Computed values

- θ-alumina, Hf–Mg complex (HfAl–MgAl), charge +1, spin 1/2, on the Al site with 6 O at a mean 1.93 Å and the Al site with 6 O at a mean 1.93 Å, about C1 symmetry, nucleus: Al with 6 O at 1.87 to 1.96 Å, 1.96 Å from the atom with the most spin: DD-PBE0 on HSE06 geometries (remark: HSE06, which gave the structure, may spread the hole too far) ²⁷Al nuclear quadrupole coupling constant (NQCC) 4.43 MHz, ∫(ρ↑ − ρ↓) dV over the atom's Voronoi cell -0.006 electrons